Calculated properties

* H interstitial in amorphous Ga-Sn-O (Ga:Sn = 1:1), charge -1, hydroxyl O bonded to Ga at 1.87 and 2.03 Å, next O at 1.9 Å from H: DFT (r2SCAN) (remark: a learned potential made the glass; this method's wavenumbers just missed their lab check) calculated harmonic O-H stretch frequency 3452 cm-1, interatomic distance of the O–H bond 0.980 Å, Bader charge on H 0.63 e